Calculated properties

[PET-OMAD-S (machine-learned potential)] Sn4CdSe5 in I4/m, -1.5% equibiaxial strain in (001): strain energy per atom = 5.272 meV atom⁻¹, mean in-plane stress σ∥ (positive = tensile) = -2.274 GPa
[PET-OMAD-S (machine-learned potential)] SnGe2 in P6222: ΔEf = 0.22 eV per atom
[hybrid DFT (HSE06)] GaHf2C in R3m: Debye characteristic temperature from elastic data = 403.3 K
[DFT-LDA] silver tetracyanoborate in P-43m, uniaxial [001] strain of +1.6%: electron effective mass = 2.84 m_e